Compound  System  Functional  Remark  Result
amorphous SiO2 with 4.1 OH per nm²  reaction [C4H6O2]H* + RuO4 → [C4H6O2]ORuO2(OH)* at a full inhibitor layer of butanoic acid (bound by nPrCOOH + OH* → C4H7O2* + H2O; 3.4 per nm²), less one molecule per cell,, 1.45 nm² cell, gas at 10 Pa  transition-state theory on rev-vdW-DF2//r2SCAN+rVV10  not checked against measurements; one patch of a glass that a learned potential made; the slab has a lower form; with estimated vibrations  Arrhenius activation energy at 250 °C, relative to the adsorbed state 0.96 eV; log10 k_fwd (k_fwd in s⁻¹, adsorbed reactant) at 250 °C 3.0; log k_b (base 10, backward reaction, s⁻¹) at 250 °C 1.0; log10 of the reaction probability at 250 °C -10.8
amorphous Si₃N₄ surface with 4.3 NH₂ nm⁻² and 4.3 NH nm⁻²  reaction [C5H7O2]* + HfCp2Cl2 → Cl* + [C5H7O2]Hf(C5H5)2Cl (HfCp2Cl2 = dichlorobis(cyclopentadienyl)hafnium) at a full inhibitor layer of acetylacetone (enol) (bound by Hacac + NH2* → C5H7O2* + NH3; 3.4 per nm²), lateral cell area 1.16 nm², under 10 Pa of gas  transition-state theory on optB88-vdW//r2SCAN+rVV10  not checked against measurements; from a constrained structure, not a true saddle; its edge-sharing tetrahedra may be unusually reactive; one patch of a glass that a learned potential made; the slab has a lower form; with estimated vibrations  Arrhenius activation energy at 250 °C, relative to the adsorbed state 5.65 eV; log10 k_fwd (k_fwd in s⁻¹, adsorbed reactant) at 250 °C -43.1; log10 of the reaction probability at 250 °C -52.6